Computed values

## InGaAl2P4 in I-42m, (100) surface plane, t_film = 8.4 Å
optB88-vdW results
ionization energy: 5.54 eV

## RbBiF6 in R-3, (11-20) surface plane, t_film = 11.7 Å
HISS results
ionization energy: 12.32 eV

## BaYNO in Pca21, (100) surface, 7.1 Å film
HSE06 results
ionization energy: 3.04 eV

## BeGeN2 in Pna2_1, (100) surface plane, t_film = 5.1 Å
HSE06 results
ionization energy: 6.28 eV